* bare TiN(100) versus amorphous SiO2 with 4.1 OH per nm², initial uptake of MoCl5 after the inhibitor butanal (100 Pa; a full layer wherever it stays), partial pressure of the precursor: 10 Pa: transition-state theory on optB88-vdW//r2SCAN+rVV10 (no better than guessing on published processes) (remark: r2SCAN+rVV10 missed its lab check on sticking probabilities; first steps on ideal surfaces, not a film's selectivity; one patch of a glass that a learned potential made; the limits are for a further step that takes 1 s or no time; the slab has a lower form; this approach missed its lab check on selectivity; uptake on SiO2 may be too low; uptake on TiN(100) is rough) lower limit of log10 of the uptake rate on TiN(100) over that on SiO2 (250 °C) -8.1, lower limit of log10 of the uptake rate on TiN(100) over that on SiO2 (400 °C) -7.0, lower limit of log10 of the uptake rate on TiN(100) over that on SiO2 (550 °C) -5.9, upper limit of log10 of the uptake rate on TiN(100) over that on SiO2 (250 °C) -0.2, upper limit of log10 of the uptake rate on TiN(100) over that on SiO2 (400 °C) -0.9, upper limit of log10 of the uptake rate on TiN(100) over that on SiO2 (550 °C) -1.2